First-principles data

At the r2SCAN+rVV10 level, one HCl molecule in TiSi2O6 in non-crystalline form (at one cell's bottleneck, in a ring of 2 Ti, 4 Si and 6 O atoms, centred 1.8 Å from the nearest atom of the undisturbed glass, closest contact H to O 2.14 Å) (remark: not checked against measurements; a learned potential made the glass; for the intact gas, which may also react with the glass; counted from a lower form of the glass) shows an ETS − E_min for diffusion (TS: highest point of the easiest path through the glass, min: lowest-energy site) of 1.82 eV.